DFT results

Be2Zn3SSe4 (space group I-4m2) / DFT-PBEsol / a-axis length: 3.790 Å / lattice constant c: 27.17 Å / crystal density: 4.784 g cm⁻³ / mean nearest-neighbour distance: 2.313 Å
In3NP2 (space group P3m1) / DFT-r2SCAN / bulk modulus: 79 GPa
Cs4Au2AsP (space group Amm2) / DFT-HSE06 / a-axis length: 6.836 Å / lattice parameter b: 11.07 Å / lattice constant c: 7.767 Å / crystal density: 5.828 g cm⁻³ / mean nearest-neighbour distance: 3.055 Å
germanium(IV) oxide (GeO2) (space group Ama2) / optB88-vdW / conduction-band effective mass: 0.57 mₑ